Computed values

compound & case & method & remark & result \\
\hline
rearranged amorphous Al2O3 with F & recoil ejection of AlF from the surface, single trajectory, E_recoil = 21.05 eV, AlF with its bridging ligands kicked collectively along the outward normal, 4 Al–O + 1 Al–F + 1 F–Al bonds to the surface, Al depth 2.99 Å below the top atom, cell area 1.11 nm², 0 K, leaving fragment = kicked atoms + ligands still attached − any lost & r2SCAN molecular dynamics & a learned potential made the glass & perpendicular kinetic energy of the ejecting fragment, t = 55.93 fs 2.52 eV; perpendicular kinetic energy of the ejecting fragment, t = 77.75 fs 0.94 eV; perpendicular kinetic energy of the ejecting fragment, t = 95.45 fs 2.00 eV; perpendicular kinetic energy of the ejecting fragment, t = 113.92 fs 1.52 eV \\
fluorinated m-HfO2(-111) (18.3 F/nm²) & recoil ejection of HfF from the surface, kick 25° from the outward normal at a random open azimuth to the group HfF as a whole, which has 3 Hf-O and 4 Hf-F bonds to the surface and whose Hf lies 1.78 Å below the highest atom, 1.31 nm² cell at 0 K, one trajectory after a recoil of 13.0 eV, the departing fragment being the kicked atoms with any ligands that hung on them, less any that have broken away & r2SCAN molecular dynamics & may be off, as the trajectory didn't conserve energy well & perpendicular kinetic energy of the ejecting fragment, t = 183.6 fs 1.15 eV; perpendicular kinetic energy of the ejecting fragment, t = 226.28 fs 1.29 eV; perpendicular kinetic energy of the ejecting fragment, t = 308.32 fs 0.32 eV; perpendicular kinetic energy of the ejecting fragment, t = 386.67 fs 0.51 eV \\